Compound & Space group & Functional & Remark & Largest atomic moment [μB] & Magnetisation [T] & Lead of parallel spins over the best other order [meV per magnetic atom] \\
\hline
monoclinic Y8Sc23CrO48 & No. 3 & r2SCAN meta-GGA & the magnetic order is undecided & 2.45 & 0.03 & 0.0 \\